Computed values

An In atom (bonded to 5 O; to 6 O without the defect; 2.24 Å from the defect) at an O vacancy (charge 0; the missing O was bonded to 3 In and 1 Ga; nearest metals In at 1.8 Å, In at 2.0 Å, In at 2.2 Å, Ga at 2.4 Å and Ga at 3.3 Å) in am-InGaZnO4 was studied in r2SCAN (remark: not checked against measurements; a learned potential made the glass; with the core hole its sign may differ), where its initial-state In 1s core-level binding energy shift relative to the In average in the defect-free film equals 0.14 eV and its initial-state In 1s core-level binding energy shift relative to the same atom in the defect-free structure equals 0.44 eV.